DFT-PBEsol run on tetragonal Ag2GaSiSr [No. 107] finished: elastic constant C33 = 119.7 GPa, elastic constant C44 = 37.36 GPa, intraband plasma frequency ωp (isotropic average) = 5.498 eV, unscreened plasma energy in the basal plane = 4.789 eV, intraband plasma energy for polarisation parallel to the c axis = 6.695 eV, orientationally averaged ρλ figure of merit = 13.67 10⁻¹⁶ Ω m²
DFT-HSE06 run on tetragonal GaLiSe2 [No. 122] finished: elastic constant C33 = 56.99 GPa, elastic constant C44 = 29.75 GPa, frequency of the highest optical mode at Γ in the computed cell = 337.7 1/cm, Poisson's ratio (Hill) = 0.285, longitudinal wave speed cL in a polycrystal = 3.974 km/s, polycrystalline transverse sound velocity = 2.180 km/s
DFT-PBEsol run on HfTaCSb [P-6m2] finished: elastic constant C33 = 295.8 GPa, elastic constant C44 = 127.9 GPa, Poisson's ratio (Hill) = 0.284, longitudinal wave speed cL in a polycrystal = 4.787 km/s, polycrystalline transverse sound velocity = 2.630 km/s, Debye characteristic temperature from elastic data = 345.4 K
DFT-PBEsol run on Ru5Cu [P-62m] finished: elastic constant C33 = 580.0 GPa, elastic constant C44 = 114.0 GPa, intraband plasma frequency ωp (isotropic average) = 4.357 eV, unscreened plasma energy in the basal plane = 4.236 eV, intraband plasma energy for polarisation parallel to the c axis = 4.589 eV, orientationally averaged ρλ figure of merit = 9.739 10⁻¹⁶ Ω m²
DFT-PBEsol run on SrMg2As2 [I4/mmm] finished: elastic constant C33 = 78.32 GPa, elastic constant C44 = 1.55 GPa, 50th-percentile optical transition energy = 3.249 eV, Poisson's ratio (Hill) = 0.372
DFT-HSE06 run on tetragonal LiY4Zn [No. 123] finished: elastic constant C33 = 70.99 GPa, elastic constant C44 = 36.17 GPa, Poisson's ratio (Hill) = 0.209, longitudinal wave speed cL in a polycrystal = 4.413 km/s, polycrystalline transverse sound velocity = 2.677 km/s, Debye characteristic temperature from elastic data = 291.3 K
DFT-PBEsol run on tetragonal Ge2HfO8Zr [No. 82] finished: elastic constant C33 = 330.4 GPa, elastic constant C44 = 76.23 GPa, Poisson's ratio (Hill) = 0.319, longitudinal wave speed cL in a polycrystal = 6.962 km/s, polycrystalline transverse sound velocity = 3.590 km/s, Debye characteristic temperature from elastic data = 549.3 K
DFT-PBEsol run on AlCdPt2In2 [P-4m2] finished: elastic constant C33 = 140.3 GPa, elastic constant C44 = 26.78 GPa, Poisson's ratio (Hill) = 0.393, longitudinal wave speed cL in a polycrystal = 3.773 km/s, polycrystalline transverse sound velocity = 1.585 km/s, Debye characteristic temperature from elastic data = 195.4 K
DFT-PBEsol run on LaAgOS [P4/nmm] finished: elastic constant C33 = 99.03 GPa, elastic constant C44 = 36.49 GPa, Poisson's ratio (Hill) = 0.291, longitudinal wave speed cL in a polycrystal = 4.513 km/s, polycrystalline transverse sound velocity = 2.450 km/s, Debye characteristic temperature from elastic data = 310.9 K
DFT-PBEsol run on TiMoN2 [P-6] finished: elastic constant C33 = 655.0 GPa, elastic constant C44 = 165.4 GPa, Poisson's ratio (Hill) = 0.264, longitudinal wave speed cL in a polycrystal = 8.666 km/s, polycrystalline transverse sound velocity = 4.907 km/s, Debye characteristic temperature from elastic data = 748.0 K
DFT-PBEsol run on tetragonal CoFe7N2 [No. 139] finished: elastic constant C33 = 379.2 GPa, elastic constant C44 = 91.12 GPa, maximum local spin moment = 3.006 μB, Poisson's ratio (Hill) = 0.307, longitudinal wave speed cL in a polycrystal = 6.600 km/s, polycrystalline transverse sound velocity = 3.485 km/s
DFT-PBEsol run on hexagonal N3TaVZr [No. 174] finished: elastic constant C33 = 606.9 GPa, elastic constant C44 = 139.0 GPa, intraband plasma frequency ωp (isotropic average) = 3.193 eV, unscreened plasma energy in the basal plane = 2.943 eV, intraband plasma energy for polarisation parallel to the c axis = 3.642 eV, orientationally averaged ρλ figure of merit = 19.13 10⁻¹⁶ Ω m²
DFT-r2SCAN run on MgSO4 [I41/amd] finished: elastic constant C33 = 277.0 GPa, elastic constant C44 = 60.44 GPa, Poisson's ratio (Hill) = 0.281, longitudinal wave speed cL in a polycrystal = 7.278 km/s, polycrystalline transverse sound velocity = 4.016 km/s, Debye characteristic temperature from elastic data = 617.3 K
DFT-PBEsol run on trigonal BaCd2LaZn2 [No. 164] finished: elastic constant C33 = 48.24 GPa, elastic constant C44 = 6.59 GPa, intraband plasma frequency ωp (isotropic average) = 3.548 eV, unscreened plasma energy in the basal plane = 4.130 eV, intraband plasma energy for polarisation parallel to the c axis = 1.909 eV, orientationally averaged ρλ figure of merit = 16.48 10⁻¹⁶ Ω m²
PBEsol0 run on trigonal As2BaO8Zr [No. 164] finished: elastic constant C33 = 81.48 GPa, elastic constant C44 = 39.91 GPa, Poisson's ratio (Hill) = 0.261, longitudinal wave speed cL in a polycrystal = 5.131 km/s, polycrystalline transverse sound velocity = 2.918 km/s, Debye characteristic temperature from elastic data = 383.9 K
DFT-PBEsol run on tetragonal AlAs5Ga2In2 [No. 119] finished: elastic constant C33 = 94.91 GPa, elastic constant C44 = 43.96 GPa, Poisson's ratio (Hill) = 0.272, empirically estimated Vickers hardness = 5.183 GPa, longitudinal wave speed cL in a polycrystal = 4.604 km/s, polycrystalline transverse sound velocity = 2.578 km/s